First-principles data

Ti on Si's site near the interface of SiO2 on the polar faces of 4H-SiC, 1.3 Å into the 4H-SiC from interface 2, the C face, (000-1), of 4H-SiC against SiO2, at a site bonded to 4 C
functional: HSE06
remark: one site in one model; shallow levels aren't counted; includes a wider rearrangement of the stack; its depth differs with its charge
most stable defect charge state at the valence-band edge of 4H-SiC: 1 e
stable charge state for EF at the 4H-SiC conduction band minimum: -2 e

a C dangling bond (backed by three Si) with added OH near the interface of Al2O3 on 4H-SiC(0001), 1.0 Å into the 4H-SiC from interface 2, the C face, (000-1), of 4H-SiC against Al2O3
functional: HISS
remark: one site in one model; shallow levels aren't counted; a lower structure may be missing; includes a wider rearrangement of the stack; involves a charge that breaks a bond of the interface's own; the carrier is trapped on other atoms nearby; its depth differs with its charge
most stable defect charge state at the valence-band edge of 4H-SiC: 0.00 e
stable charge state for EF at the 4H-SiC conduction band minimum: -2 e